Within r²SCAN+rVV10, BiInSn2Te4 [I-4m2] is found to have a 450 nm reflectance of 70 %, a 550 nm reflectance of 68 %, a 633 nm reflectance of 68 % and a 650 nm reflectance of 68 %.

Within r²SCAN+rVV10, monoclinic C15H21BrO2 [P21, monoclinic] is found to have a hole effective mass at 2° from the a axis of 3.4 m₀ and a hole eff. mass (b direction) of 5.8 m₀.

Within r2SCAN, orthorhombic GdMn12 intermetallic [Imm2, orthorhombic] is found to have a gadolinium 5d density of states at the Fermi energy per eV per gadolinium atom of 0.69, a gadolinium 4f density of states at the Fermi energy per eV per gadolinium atom of 0.020 and a manganese 3d density of states at the Fermi energy per eV per manganese atom of 0.31.

Within r2SCAN, Pt5ZnP [P4/mmm] is found to have a volume-normalized absorption cross section of a small nanosphere in water (400–700 nm) of 11 μm²/μm³ and a volume-normalized absorption cross section of a small nanosphere in water (700–1350 nm) of 3.2 μm²/μm³.

Within r2SCAN, tetragonal Hf2Ni2Bi intermetallic [P4/mbm, tetragonal] is found to have a mean Bader charge on hafnium atoms of 1.52 e, a mean Bader charge on nickel atoms of -1.17 e and a mean Bader charge on bismuth atoms of -0.71 e.

LaPdSn3 [Pmn21] was studied in r2SCAN, where its volume-normalized absorption cross section of a small nanosphere in water (400–700 nm) equals 13 μm²/μm³ and its volume-normalized absorption cross section of a small nanosphere in water (700–1350 nm) equals 3.4 μm²/μm³.

tetragonal MgHfRh2 intermetallic [P4/mmm, tetragonal] was studied in r2SCAN, where its per-atom electron population of the occupied Hf(5d) states equals 3.0, its centre of gravity of the occupied Hf 5d states with respect to the Fermi energy equals -3.38 eV, its per-atom electron population of the occupied Rh(4d) states equals 8.5 and its centre of gravity of the occupied Rh 4d states with respect to the Fermi energy equals -3.05 eV.

triclinic magnesium hafnium vanadium oxide Mg2HfVO6 [P1, triclinic] was studied in r²SCAN+U, where its mean V spin magnetic moment including the spin polarization it induces equals 1 μ_B.

Y2MnGaC [P4/mmm] was studied in r2SCAN, where its 450 nm reflectance equals 49 %, its 550 nm reflectance equals 51 %, its 633 nm reflectance equals 48 % and its 650 nm reflectance equals 48 %.

Within r²SCAN+rVV10 shifted to the HSE06 gap, orthorhombic Ba2InSbS5 [Cmc21, orthorhombic] is found to have a n∞ of 2.59, a high-frequency dielectric constant ε∞ of 6.72, an optical constant n at 589 nm of 2.85, a long-wavelength refractive-index anisotropy of 0.198, a birefringence value (Δn) at λ = 589 nm of 0.296 and a direct-transition absorption onset at α = 1 × 10⁴ cm⁻¹ of 2.49 eV.

Within r²SCAN+rVV10, tetragonal Tl3Zn2Cl2F5 [I4/mmm, tetragonal] is found to have a per-atom electron population of the occupied Cl(3p) states of 5.4, an occupied Cl 3p band centre relative to the VBM of -2.90 eV, a per-atom electron population of the occupied F(2p) states of 5.7 and an occupied F 2p band centre relative to the VBM of -4.13 eV.

Within r²SCAN+rVV10, tetragonal yttrium silver antimonide Y2AgSb4 [P-4m2, tetragonal] is found to have a shortest Ag–Sb bond length of 2.69 Å, a first-neighbor distance r(Sb–Sb) of 3.07 Å and a shortest Y–Sb bond length of 3.18 Å.

tetragonal Nd2Cu2Cd intermetallic [P4/mbm, tetragonal] was studied in r2SCAN, where its 450 nm reflectance equals 41 %, its 550 nm reflectance equals 51 %, its 633 nm reflectance equals 52 % and its 650 nm reflectance equals 54 %.

orthorhombic C4N2S2BrCl [Pnma, orthorhombic] was studied in r²SCAN+rVV10, where its mean Bader charge on carbon atoms equals 0.45 e, its mean Bader charge on nitrogen atoms equals -1.32 e, its mean Bader charge on sulfur atoms equals 0.49 e, its mean Bader charge on bromine atoms equals 0.02 e and its mean Bader charge on chlorine atoms equals -0.15 e.

orthorhombic rubidium gallium oxide RbGaO2 [Pbca, orthorhombic] was studied in r2SCAN, where its V/N equals 16.2 Å3/atom.

orthorhombic nickel iridium oxide NiIrO4 [Cmmm, orthorhombic] was studied in r²SCAN+U, where its ρλ along the worst axis equals 98.5 ×10⁻¹⁶ Ω m².